With PET-OMAD-S (machine-learned potential), we obtain for the gold indium antimonide Au$_4$In$_7$Sb (P-43m) (remark: without LO-TO splitting) a highest optical phonon frequency at Γ of 147 cm⁻¹.

With r2SCAN, we obtain for SnPbSi6 (P-42m) (on the lattice of SnGeSi6) a theoretical bandgap energy of 0.00 eV.

With AM05, we obtain for Ag2 Cs2 Se1 Te1 (P-6m2) (same cell size and shape as Rb$_2$Ag$_2$SeTe) (remark: without LO-TO splitting) a highest optical phonon frequency at Γ of 171 cm⁻¹.

With MACE-MPA-0 (machine-learned potential), we obtain for ordered Si$_{0.25}$Ge$_{0.75}$ (R3m) ((0001)-plane biaxial strain: -1.5%) (remark: without LO-TO splitting) a highest optical phonon frequency at Γ of 345 cm⁻¹.